Simulation summary

GGA-PBE predicts that Pd2NiIr5Si8 (Cm) (remark: doubtful: it includes the strain energy of another functional's geometry) has an alloy formation enthalpy from the Pm parent compounds PdNi3Si4 and PdIr3Si4 of -20.28 meV per atom.